Computed values

Calculations on the (C_i–Te_Si) defect complex in diamond cubic silicon (total magnetization (μB): 0 for q = +2, 1 for q = +1) with HSE06 yield a ΔQ (+2/+1) of 6.04 amu^½ Å and a ΔR_max between charge states +2 and +1 of 0.59 Å.

Calculations on gaseous InHF (name: fluorohydridoindium) with binary-encounter-Bethe (BEB) theory on G0W0 levels//ωB97X-D3(BJ) (remark: not checked against measurements) yield a total ionisation cross section σ_ion for 70 eV electrons of 5.86 Å², a total ionisation cross section σ_ion for 100 eV electrons of 5.99 Å², a total ionisation cross section σ_ion for 200 eV electrons of 5.24 Å², a total ionisation cross section σ_ion for 500 eV electrons of 3.40 Å² and a total ionisation cross section σ_ion for 1000 eV electrons of 2.15 Å².

With r²SCAN, we obtain for the (211) surface of calcium oxide (space group Fm-3m) (optimized 1×1 slab, 15.6 Å thick, cut between layers with spacing d = 0.98 Å, Ca + O termination at both top and bottom) (remark: may be a surface state) an ionisation potential (vacuum level minus highest occupied level) of 2.35 eV.

With HSE06 ΔSCF on r2SCAN+rVV10 geometries, we obtain for a surface Zn atom (bonded to 3 F and O, and to O of the adsorbate; 1.3 Å below the adsorbate-free surface's top heavy atom) beside reacted hexafluoroacetylacetone (enol) (split into C5HF6O2 (on Zn) and H (on O)) on fluorinated w-ZnO(10-10), 11.9 F nm⁻² (at a coverage of 0.75/nm²) (remark: its lab check passed, but had no case like this; the surface is metastable, as it has a lower form; its calibration, in a metal, may not carry over; other products may be lower) an EB(Zn 2p3/2) (adsorbate-free surface E_vac = 0, calibrated to one experimental line) of 1028.56 eV.

Calculations on the reaction H2O2* → OOH* + H* on Mo(110) precovered with 12.5 CO per nm² (1.12 nm² cell) with r2SCAN+rVV10//rev-vdW-DF2 (remark: the same calculation in rev-vdW-DF2 missed its lab check on clean surfaces' barriers; the barrier may be far too high, as the path may not begin at the reactant's lowest pose; only an estimate, as no saddle converged; a reactant or product has no intact minimum; the clean surface's value is doubtful) yield a change in apparent activation energy relative to the clean surface, both measured from the gas phase of 0.50 eV.

Calculations on an H atom (neighbours Zn at 1.75 Å (which has 3 O), Zn at 1.76 Å (3 O), In at 2.33 Å (6 O); nearest O at 2.69 and 2.70 Å) at an O vacancy holding one H (charge 0; as H on metal; the missing O was bonded to 1 In and 3 Zn; nearest metals Zn at 1.8 Å, Zn at 1.9 Å, In at 2.1 Å, Zn at 2.3 Å and Zn at 3.4 Å) in a-InGaZnO4 (low density, 4.75 g/cc) with LAK on r2SCAN geometries (remark: a learned potential made the glass; this form is never the stable one in HSE06) yield a local s spin magnetization inside the PAW sphere of 0.003 electrons.

Calculations on the third transition state in the aqueous cleavage of the Si-N bond of SiF2-NH in the ring SiF2NH(SiH2NH)3 (a cluster model of silicon nitride) by HF2⁻ (3 further explicit waters, etchant at 1 mol/L, associative path; at this point: Si-O forms) with ωB97M-V/SMD//B3LYP-D4 yield a WBI(Si–N_leaving) of 0.50, an IAO partial charge of the central Si of 1.92 e, an IAO charge on the leaving N of -0.95 e and a WBI of the forming Si–O bond of 0.11.

Calculations on the (O_N–C_N) defect complex in wurtzite aluminum nitride (charge +1, spin 1/2, about C1 symmetry, nucleus: O with 4 Al at 1.93 to 1.96 Å, part of the defect, 3.13 Å from the atom with the most spin) with PBEsol on HSE06 geometries yield a ¹⁷O isotropic hyperfine coupling constant of 1.73 MHz, an A_dip(¹⁷O) (A∥ = A_iso + 2A_dip) of -0.08 MHz and a Voronoi spin population of the atom of -0.002 electrons.

Calculations on a single Zr adatom at a B step (with a triangular microfacet) of Ru(0001) with transition-state theory on RPBE with PBEsol's prefactor (remark: the same calculation in r2SCAN+rVV10 missed its lab check on barriers) yield a step-edge diffusion hop rate per path along the lower side of the step at 25 °C of 1.1e+08 s⁻¹, a step-edge diffusion hop rate per path along the lower side of the step at 100 °C of 7.8e+08 s⁻¹, a step-edge diffusion hop rate per path along the lower side of the step at 250 °C of 7.3e+09 s⁻¹ and a step-edge diffusion hop rate per path along the lower side of the step at 400 °C of 2.5e+10 s⁻¹.

With PBE0-D3(BJ)/SMD//B3LYP-D4, we obtain for the aqueous oxidation of the Ge-H bond of GeH2(GeH3)-H (a germanium cluster model) by H2O2 with HCl (3 extra waters included explicitly, relative to the preassociated etchant at 1 M, single-step oxidation path) (remark: this method missed its lab check; B3LYP-D4 and ωB97M-V disagree, so the saddle may be misplaced; ωB97M-V's barriers for Ge and SiGe are far above those from measured etch rates) a ΔG‡ at 25 °C (maximum rise in G from the reactants or any prior minimum) of 106.3 kJ mol⁻¹ and a decadic logarithm of the Eyring–Polanyi rate per bond in s⁻¹ at 25 °C with the pre-formed etchant complex at 1 mol dm⁻³ of -5.8.

With HISS, we obtain for the point defect Ni_Ti in rutile (titanium dioxide) (total magnetization (μB): 1 for q = -1, 2 for q = -2) (remark: depends on the cell's size; the host also self-traps holes; such barriers missed their lab check, and real ones can be far lower) a classical hole capture barrier at charge -2 from the configuration coordinate diagram of 0.01 eV and an Eb (Marcus), hole capture, q = -2 of 0.01 eV.

Calculations on the (Si_Hf–F_O) defect complex in ordered Hf0.5Zr0.5O2 (space group Pc) (polar orthorhombic phase, Hf and Zr in alternate (001) planes, charge 0, spin 1/2, on the O site with 2 Hf and 1 Zr at a mean 2.11 Å, about C1 symmetry, nucleus: O with 1 Si at 1.68 Å, 1 Hf at 2.17 Å and 1 Zr at 2.37 Å, 1.68 Å from the atom with the most spin) with r2SCAN on HSE06 geometries (remark: this charge is never the stable one) yield a ¹⁷O quadrupolar coupling constant CQ of -3.63 MHz and a Voronoi spin population of the atom of 0.068 electrons.

With r²SCAN, we obtain for interstitial O in amorphous In-Zn oxide (In:Zn = 5:1) (at a site where it rests at charge 0 as a peroxide ion, with O bonded to Zn at 1.98 Å, Zn at 2.05 Å, In at 2.22 Å, and O bonded to Zn at 2.01 Å, In at 2.42 Å, In at 2.44 Å) (remark: a learned potential made the glass; not checked against measurements, and a related check on crystals missed; one site in one model; includes a lasting rearrangement of the glass) a (0/2-) thermodynamic transition level above the valence band edge of 0.43 eV.

Calculations on a Hf atom (in C7H11HfN; bonded to N and 5 C, and to 3 O of the surface) of the adsorbed product of the step O-H* + O-Hf(C5H5)(NMe2)2* → (O)2Hf(C5H5)(NMe2)* + HNMe2 (earlier: HfCp(NMe2)3 binds at O-H and loses NMe2 as HNMe2) on surface-hydroxylated m-HfO2(001) (7.6 OH_br/nm²) (at a coverage of 0.95/nm²) with PBEsol ΔSCF on r2SCAN+rVV10 geometries (remark: its lab check passed, but had no case like this; the product may have lower forms; less sure for a transition metal in a compound) yield a Hf 4f7/2 CLS relative to the substrate component of 0.04 eV.

With HSE06, we obtain for the (F_i–B_Ga) defect complex in wurtzite gallium nitride (space group P63mc) (charge 0, spin 1/2, about Cs symmetry, nucleus: Ga with 4 N at 1.90 to 1.94 Å, 1.9 Å from the atom with the most spin, mean of 2 alike) (remark: the isotropic part lacks core polarization) a gallium-69 hyperfine parameter along the principal axis of weakest coupling of -58.2 MHz, a ⁶⁹Ga principal hyperfine coupling constant (second largest in magnitude) of -60.3 MHz and a ⁶⁹Ga principal hyperfine coupling constant (largest in magnitude) of -62.1 MHz.

With rev-vdW-DF2//r2SCAN+rVV10, we obtain for the etch step (*Ge)(*Si)SiF2 + F2(g) → (*Ge)SiF3 + *SiF (F2 breaking the Si-Si back bond; once the site has reacted with 1 F2) on Si0.5Ge0.5(100)-(2×1), with one F on each dimer atom (at the Si that starts bonded to F at 1.59, F at 1.59, Si at 2.34 and Ge at 2.38 Å, whose 2.34 Å bond breaks, 1.22 nm² cell) (remark: not checked against measurements; one random arrangement of the alloy) a ΔE_ads prior to reaction (< 0 when bound) of -0.12 eV, a product energy minus the sum of the isolated reactant energies of -7.15 eV and a net energy change from non-interacting reactants to product at the preferred site among those tested of -7.38 eV.